- surface reaction Ir(CH2CHCH2)3(ads) + H(ads) → Ir(CH2CHCH2)2(ads) + CH3CHCH2(ads) on Ir(100): harmonic transition-state theory on rev-vdW-DF2 (remark: this method missed its lab check on barriers; only an estimate, as no saddle converged) log10 k_fwd (s⁻¹ per site, unit coverages) at 200 °C 9.0, log10 k_fwd (s⁻¹ per site, unit coverages) at 300 °C 9.6, log10 k_fwd (s⁻¹ per site, unit coverages) at 400 °C 10.1, log10 of the backward rate constant in site⁻¹ s⁻¹ at 300 °C and unit coverages -21.5
- the reaction Rh(acac)(CO)2* → Rh(CO)2* + acac* on Rh(211) precovered with 7.3 CO per nm², 1.78 nm² cell, acac: acetylacetonate: harmonic transition-state theory on optB88-vdW//rev-vdW-DF2 (remark: the same calculation in rev-vdW-DF2 missed its lab check on clean surfaces' barriers; may be too fast, as any rise to the separated fragments isn't counted) log₁₀ of the forward rate constant k_f (s⁻¹) at 200 °C 6.1, log₁₀ of the forward rate constant k_f (s⁻¹) at 300 °C 7.3, log₁₀ of the forward rate constant k_f (s⁻¹) at 400 °C 8.2, log10 γ (reaction probability per gas-phase collision with the surface, no blocking by the layer, 300 °C) 0.0
- RuH* → Ru* + H* on the Al,Ru-terminated (110) face of RuAl: harmonic transition-state theory on r2SCAN+rVV10//rev-vdW-DF2 (remark: the same calculation in rev-vdW-DF2 missed its lab check on barriers; the slab's lower magnetic state isn't used) log₁₀ of the forward rate constant k_f (s⁻¹) at 200 °C 12.7, log₁₀ of the forward rate constant k_f (s⁻¹) at 300 °C 12.8, log₁₀ of the forward rate constant k_f (s⁻¹) at 400 °C 12.8, log10 of the backward rate constant in site⁻¹ s⁻¹ at 300 °C and unit coverages 9.6
- the reaction CH3OH* → CH3* + OH* on Ru(0001) precovered with 1.3 dmpd per nm², 1.59 nm² cell, dmpd: 2,4-dimethylpentadienyl: harmonic transition-state theory on r2SCAN+rVV10//rev-vdW-DF2 (remark: the same calculation in rev-vdW-DF2 missed its lab check on clean surfaces' barriers; a structure isn't fully relaxed) log₁₀ of the forward rate constant k_f (s⁻¹) at 200 °C -0.4, log₁₀ of the forward rate constant k_f (s⁻¹) at 300 °C 2.3, log₁₀ of the forward rate constant k_f (s⁻¹) at 400 °C 4.2, log10 of the backward rate constant in site⁻¹ s⁻¹ at 300 °C and unit coverages -6.2, log10 γ (reaction probability per gas-phase collision with the surface, no blocking by the layer, 300 °C) -7.3